Calculated properties

With r2SCAN+rVV10, we obtain for CH2 adsorbed on α-cristobalite SiO2(101) with 4.9 single silanols per nm² (coverage 0.61 per nm², intact) (remark: at best metastable, as a reacted form is lower in r2SCAN+rVV10) a slab deformation energy of 2.35 eV, an adsorbate strain energy (distortion/interaction analysis) of 0.25 eV, an interaction energy (E_int) of the distorted fragments, adsorbate and surface of -3.13 eV, a non-local van der Waals contribution to the adsorption energy of -0.15 eV, an adsorption-induced change in zero-point energy of 0.29 eV and a highest harmonic ν̃ of the adsorbate of 3195 cm⁻¹.